DFT results

CdS (R3m), (11$\bar{2}$0) facet, 6.2 Å film by GAM -> ionization potential 6.04 eV; vs experiment: CdS (phase not stated): ionisation energy 7.26 eV (photothreshold)